Compound, Case, Method, Remark, Result
P42/mnm SnO2 containing 5.7×10²⁰ Br atoms/cm³ in place of 1.04% of the O atoms, "periodic array of neutral dopants, at the undoped r2SCAN lattice, a competing form, site symmetry m", DFT (r2SCAN), not checked against measurements, energy difference from the preferred form (site symmetry mm2) -0.02 eV; average distance from Br to its nearest neighbors 2.463 Å; shortest bond length around Br 2.415 Å; longest first-neighbour distance around the bromine atom 2.487 Å; distance of Br from the ideal lattice position 0.40 Å
"Fe-substituted 2H-MoS2 (P63/mmc, 4.17% of Mo replaced, N_Fe = 7.7×10²⁰ cm⁻³)", "bulk layered crystal, periodic array of neutral dopants, at the undoped r2SCAN+rVV10 lattice, lowest competing form, site symmetry -6m2", r²SCAN+rVV10, not checked against measurements, energy difference from the preferred form (site symmetry mm2) 0.09 eV; average distance from Fe to its nearest neighbors 2.299 Å; distance of Fe from the ideal lattice position 0.00 Å; M_tot per dopant 2 μ_B